Calculated properties

P-type carriers in cubic titanium(IV) sulfide was studied in HSE06+SOC, where its absolute Seebeck coefficient S(T = 900 K) at doping level N = 1e+18 cm⁻³ equals -19 μV/K, its absolute Seebeck coefficient S(T = 900 K) at doping level N = 1e+19 cm⁻³ equals 51 μV/K, its absolute Seebeck coefficient S(T = 900 K) at doping level N = 1e+20 cm⁻³ equals 230 μV/K and its absolute Seebeck coefficient S(T = 900 K) at doping level N = 1e+21 cm⁻³ equals 119 μV/K. Within r2SCAN with HSE06 band edges, V on Bi's site in tetragonal scheelite BiVO4 (I41/a) is found to have an E_ZPL (hole capture, initial charge 0) of 1.68 eV. In4GaSn2 (R-3m) was studied in r²SCAN, where its hull distance equals 86 meV per atom. Within r2SCAN+rVV10 shifted to the HSE06 gap, C₁₇H₁₅N₃OS (P1̄) is found to have an Abbe number V_d of 7.2. Pt₃Rh₂V (Fddd) was studied in r²SCAN, where its V quadrupolar asymmetry parameter η_Q equals 0.20 and its Rh quadrupolar asymmetry parameter η_Q equals 0.22. indium metaphosphate (Cc) was studied in r²SCAN, where its root-mean-square displacement of In along one axis at 0 K equals 0.035 angstrom, its root-mean-square displacement of P along one axis at 0 K equals 0.041 angstrom and its root-mean-square displacement of O along one axis at 0 K equals 0.062 angstrom. Hf₅Te₄(110) [I4/m] grown on SiO₂(100) [I4̄2d] was studied in r2SCAN+rVV10, where its interface dipole barrier equals -1.64 eV. GaSr₂SbSe₅ (Cmc2₁) was studied in r2SCAN+rVV10, where its rms vibrational amplitude of Sb in the a direction at 298 K equals 0.104 angstrom, its root-mean-square displacement of antimony atoms along b at 298 K equals 0.105 angstrom, its u_rms,∥c(Sb, 298 K) equals 0.121 angstrom, its rms vibrational amplitude of Se in the a direction at 298 K equals 0.101 angstrom, its root-mean-square displacement of selenium atoms along b at 298 K equals 0.113 angstrom and its u_rms,∥c(Se, 298 K) equals 0.112 angstrom. amorphous Sb25Se44S31 was studied in r2SCAN with HSE06's shift, where its calculated E_g (Tauc) equals 1.645 eV and its real part of the refractive index at 1550 nm equals 2.753. Within r²SCAN, a-Ca₀.₉Zn₀.₁O on top of Si (remark: a learned potential made the glass; this method failed its lab check) is found to have a gate dielectric density of 3.165 g/cm^3 and a gate dielectric optical permittivity ε_opt of 3.409. Within r2SCAN+SOC, HfV2Fe9 (R-3m) is found to have a magnetic anisotropy constant K of 0.022 MJ/m³ and an E_MAE of 0.0020 meV per magnetic atom. Within r²SCAN, CaCu5-type Co₅Gd is found to have a density of states at the Fermi level of 0.86 per eV per atom.